Simulation summary

At the optB88-vdW//rev-vdW-DF2 level, HCOOH* dissociation to CHOH* and O* on the Rh(111) surface at a Cp precoverage of 1.3 nm⁻² (1.57 nm² cell) (remark: the same calculation in rev-vdW-DF2 missed its lab check on clean surfaces' barriers; any barrier to entering the layer is left out) shows an energy of the transition state relative to the gas-phase reactant of 0.20 eV.